Simulation summary

Formula	Symmetry	Case	Theory	Lowest ω_opt(Γ) (< 0 if imaginary) [1/cm]
Ca2LuPd7P3	I-4m2	-	r2SCAN	57.92
HgHfN2	P3m1	-	vdW-DF-C09	-37.36
Ag3BiSe4	P-43m	-	SG4	19.29
SrGaSiH	P3m1	-	HSE06	126.0
NaReO4	I41/amd	-	MACE-MPA-0 (machine-learned potential)	-51.81
bromoform (CHBr3)	P63	at 3 GPa	HSE06+D3	46.21
C9H8INO2S	P-1	at 1.5 GPa	HSE06+D3(BJ)	44.25
MgTi2TaO6	R3	-	CHGNet 0.3.0 (machine-learned potential)	-51.26